Q: What does DD-PBE0 on HSE06 geometries give for Ga on Al's site next to interstitial Cu in α-Al2O3 [R-3c] (charge 0, spin 1/2, about C3 symmetry, nucleus: Al with 6 O at 1.85 to 2.00 Å, 2.79 Å from the atom with the most spin, mean of 3 alike) (remark: this charge is never the stable one)?
A: The quadrupole coupling eQVzz/h of ²⁷Al is -3.96 MHz and the net spin on the atom (in its Voronoi cell) is -0.001 electrons.

Task: estimate the HSE06 hybrid DFT result for a Ca-for-Al substitution complexed with a Hf-for-Al substitution in wurtzite aluminum nitride (charge -1, spin 1/2, about C1 symmetry, nucleus: Al with 4 N at 1.89 to 1.92 Å, 2.99 Å from the atom with the most spin).
Answer: quadrupole coupling eQVzz/h of ²⁷Al -1.84 MHz, field-gradient asymmetry η 0.71, net spin on the atom (in its Voronoi cell) 0.111 electrons, net s spin on the atom (in its PAW sphere) 0.002 electrons, net p spin on the atom (in its PAW sphere) 0.013 electrons and net d spin on the atom (in its PAW sphere) 0.011 electrons